First-principles data

We ran ωB97X-D3(BJ) on gaseous Sn(NH2)⁺ (singlet, cation of: amidotin) and found that its Hirshfeld charge on the Sn atom is 0.99 e and its Hirshfeld charge on the amido ligand is 0.01 e.
We ran ωB97X-D3(BJ) on gaseous SnEtCl (name: chloro(ethyl)tin) and found that its Hirshfeld charge on the Sn atom is 0.42 e, its Hirshfeld charge on the ethyl ligand is -0.16 e and its Hirshfeld charge on the Cl atom is -0.26 e.
When gaseous Sn(SiMe3)Cl3⁺ (doublet, cation of: trichloro(trimethylsilyl)tin) is calculated with ωB97X-D3(BJ), the Hirshfeld charge on the Sn atom is 0.56 e, the Hirshfeld charge on the trimethylsilyl ligand is 0.64 e, the Hirshfeld charge on each Cl atom is -0.06 e, the Hirshfeld spin population on the Sn atom is 0.30, the Hirshfeld spin population on the trimethylsilyl ligand is 0.39 and the Hirshfeld spin population on each Cl atom is 0.10.
We ran ωB97X-D3(BJ) on gaseous SnMe3(vinyl)⁺ (doublet, cation of: trimethyl(vinyl)tin) and found that its Hirshfeld charge on the Sn atom is 0.66 e, its least positive Hirshfeld charge on one methyl ligand is 0.01 e, its most positive Hirshfeld charge on one methyl ligand is 0.27 e, its Hirshfeld charge on the vinyl ligand is 0.05 e, its Hirshfeld spin population on the Sn atom is 0.14 and its lowest Hirshfeld spin population on one methyl ligand is 0.03.
We ran ωB97X-D3(BJ) on gaseous SnOCl2⁺ (doublet, cation of: dichlorooxotin) and found that its Hirshfeld charge on the Sn atom is 0.97 e, its Hirshfeld charge on the O atom is -0.09 e, its Hirshfeld charge on each Cl atom is 0.06 e, its Hirshfeld spin population on the Sn atom is 0.03, its Hirshfeld spin population on the O atom is 0.97 and its Hirshfeld spin population on each Cl atom is 0.00.
We ran ωB97X-D3(BJ) on gaseous SnHBr⁺ (doublet, cation of: bromohydridotin) and found that its Hirshfeld charge on the Sn atom is 0.87 e, its Hirshfeld charge on the H atom is 0.04 e, its Hirshfeld charge on the Br atom is 0.09 e, its Hirshfeld spin population on the Sn atom is 0.59, its Hirshfeld spin population on the H atom is 0.22 and its Hirshfeld spin population on the Br atom is 0.19.
When gaseous SnMe(OMe)2⁺ (singlet, cation of: dimethoxo(methyl)tin) is calculated with ωB97X-D3(BJ), the Hirshfeld charge on the Sn atom is 0.98 e, the Hirshfeld charge on the methyl ligand is 0.16 e and the Hirshfeld charge on each methoxo ligand is -0.07 e.
We ran ωB97X-D3(BJ) on gaseous SnMe3(SiCl3) (name: trimethyl(trichlorosilyl)tin) and found that its Hirshfeld charge on the Sn atom is 0.41 e, its Hirshfeld charge on each methyl ligand is -0.09 e and its Hirshfeld charge on the trichlorosilyl ligand is -0.13 e.
We ran ωB97X-D3(BJ) on gaseous SnBr2I⁺ (singlet, cation of: dibromoiodotin) and found that its Hirshfeld charge on the Sn atom is 0.65 e, its Hirshfeld charge on each Br atom is 0.07 e and its Hirshfeld charge on the I atom is 0.21 e.
When gaseous SnF2(OH)⁻ (singlet, anion of: difluoro(hydroxo)tin) is calculated with ωB97X-D3(BJ), the Hirshfeld charge on the Sn atom is 0.19 e, the Hirshfeld charge on each F atom is -0.41 e and the Hirshfeld charge on the hydroxo ligand is -0.36 e.
We ran ωB97X-D3(BJ) on gaseous Sn(OEt)⁺ (singlet, cation of: ethoxotin) and found that its Hirshfeld charge on the Sn atom is 1.01 e and its Hirshfeld charge on the ethoxo ligand is -0.02 e.
We ran ωB97X-D3(BJ) on gaseous SnH(NMe2)⁻ (doublet, anion of: (dimethylamido)hydridotin) and found that its Hirshfeld charge on the Sn atom is -0.35 e, its Hirshfeld charge on the lone H on the central Sn is -0.19 e, its Hirshfeld charge on the dimethylamido ligand is -0.47 e, its Hirshfeld spin population on the Sn atom is 0.86, its Hirshfeld spin population on the lone H on the central Sn is 0.02 and its Hirshfeld spin population on the dimethylamido ligand is 0.12.
When gaseous SnCl3(NH2) (name: amidotrichlorotin) is calculated with ωB97X-D3(BJ), the Hirshfeld charge on the Sn atom is 0.60 e, the least positive Hirshfeld charge on one Cl atom is -0.18 e, the most positive Hirshfeld charge on one Cl atom is -0.16 e and the Hirshfeld charge on the amido ligand is -0.09 e.
We ran ωB97X-D3(BJ) on gaseous SnCl2(NH2)2 (name: diamidodichlorotin) and found that its Hirshfeld charge on the Sn atom is 0.63 e, its Hirshfeld charge on each Cl atom is -0.20 e and its Hirshfeld charge on each amido ligand is -0.11 e.
When gaseous SnMe(OH)⁺ (doublet, cation of: hydroxo(methyl)tin) is calculated with ωB97X-D3(BJ), the Hirshfeld charge on the Sn atom is 0.91 e, the Hirshfeld charge on the methyl ligand is 0.20 e, the Hirshfeld charge on the hydroxo ligand is -0.10 e, the Hirshfeld spin population on the Sn atom is 0.50, the Hirshfeld spin population on the methyl ligand is 0.40 and the Hirshfeld spin population on the hydroxo ligand is 0.11.
When gaseous Sn(SiCl3)Cl3⁻ (doublet, anion of: trichloro(trichlorosilyl)tin) is calculated with ωB97X-D3(BJ), the Hirshfeld charge on the Sn atom is 0.26 e, the Hirshfeld charge on the trichlorosilyl ligand is -0.33 e, the least positive Hirshfeld charge on one lone Cl on the central Sn is -0.35 e, the most positive Hirshfeld charge on one lone Cl on the central Sn is -0.29 e, the Hirshfeld spin population on the Sn atom is 0.37 and the Hirshfeld spin population on the trichlorosilyl ligand is 0.40.